| Compound | Space group | Case | Theory | Remark | Result |
|---|---|---|---|---|---|
| hexagonal lanthanum oxide | P-3m1 | scandium substituting for lanthanum, charge 0, atom: O with 5 La at 2.51 to 2.75 Å and 1 Sc at 3.23 Å, 3.2 Å from the defect | PBEsol ΔSCF on r²SCAN geometries | such values missed their lab check | core-level O 1s binding-energy shift (relative to the same site in the perfect crystal) -0.17 eV; core-level O 1s binding-energy shift (relative to the mean over O's sites in the perfect crystal) -0.43 eV |
| hydroxylated β-Ga2O3(010), with 5.8 terminal OH and 5.8 bridging OH per nm² | - | O atom (bonded to H and C; donating an H bond to O) of intact adsorbed HCOOH, coverage 0.73 per nm² | HSE06 ΔSCF on r²SCAN+rVV10 geometries | not checked against measurements; partly dissociated, with a bond stretched by over 18%; at best metastable, as a reacted form is lower | core-level O 1s binding-energy shift (relative to O bonded to H and C in gaseous HCOOH) -2.47 eV |
| amorphous Ga-Zn mixed oxide with a molar Ga-to-Zn ratio of 2:1 | - | O atom (of those within 4 Å) whose 1s level changes most at an O vacancy holding one H (charge -1; with two electrons trapped on metals) | HSE06 ΔSCF on r²SCAN geometries | not checked against measurements; a learned potential made the glass; without the cell's charged background, about 0.2 eV higher per unit of positive charge; some sites may ionize in a larger cell; some sites include a lasting rearrangement of the glass | core-level O 1s binding-energy shift (relative to its element's mean in the defect-free film, mean over the 4 sites where it's bonded to 1 Ga and 2 Zn) -0.91 eV |
| amorphous Ga-Zn oxide (Ga:Zn = 1:5) | - | O atom (neighbours Zn at 1.92 Å (which has 4 O), Zn at 1.96 Å (4 O), Zn at 1.96 Å (4 O), Zn at 2.00 Å (4 O)), defect-free, quenched sample 7 | HSE06 ΔSCF on r²SCAN geometries | not checked against measurements; a learned potential made the glass | core-level O 1s binding-energy shift (relative to its element's mean in the defect-free film) 0.13 eV |